| Formula | Symmetry | System | Theory | Remark | Result |
|---|---|---|---|---|---|
| tetragonal AgCu7 | P4/mmm, no. 123 | - | r²SCAN+D3(BJ) | doubtful: it includes the strain energy of another functional's geometry | energy of formation 0.1 eV per atom |
| hexagonal Zr5Pb3S | P6_3/mcm, no. 193 | Se replacing S, site fraction 1/4 | BEEF-vdW | doubtful: it includes the strain energy of another functional's geometry | substitution energy 0.9 eV |
| monoclinic SrCa5S6 | C2/m, no. 12 | Se replacing S (site 1 of 2), site fraction 1/18 | hybrid DFT (HSE06) | - | substitution energy 0.3 eV |
| rhombohedral ZnGa4As4S(11-20) slab | R3m, no. 160 | thickness t = 7.9 Å | hybrid DFT (HSE06) | - | mean distance to the nearest neighbour 2.392 Å; distance between the film's outermost nuclei 6.593 Å; shortest distance between two atoms 2.247 Å |
| Fe5Rh | C2/m | - | DFT (r2SCAN) | - | net moment 2.5 μB per atom |
| orthorhombic NbBr2I2 | Immm, no. 71 | - | HSE06+D3(BJ) | - | calculated widest gap near the Fermi level 1.750 eV; calculated gap between filled and empty levels 1.750 eV |
| orthorhombic ScZnIn2(001) slab | Cmcm, no. 63 | thickness t = 9.9 Å | hybrid DFT (HSE06) | - | calculated band gap 0.0 eV |
| tetragonal Ni4CuAl3(110) slab | P4/mmm, no. 123 | thickness t = 10.2 Å | hybrid DFT (HSE06) | - | density of states within about 0.2 eV of the Fermi level 0.376 states/eV per atom |
| PdAu2 | R-3m | (10-11) surface, 6.1 Å film | PET-OMat-S (machine-learned potential) | - | surface energy 1.1 J/m² |
| monoclinic CaTl2Br4(100) slab | C2/m, no. 12 | thickness t = 12.2 Å | DFT-PBEsol | - | ionization potential 6.2 eV |
| trigonal TiSnPtSe6 | P312, no. 149 | - | DFT (LDA) | doubtful: it relaxed to a cell whose proportions differ from the given one's by over 8% | energy of formation -0.6 eV per atom |
| tetragonal FeGe2 (iron digermanide) | I4/mcm, no. 140 | In replacing Fe, site fraction 1/8 | DFT (r2SCAN) | - | lattice constant a 6.032 Å; lattice constant c 5.046 Å; mean distance from the doped site to its 10 nearest neighbours 2.761 Å; change in volume per atom 6.611 % |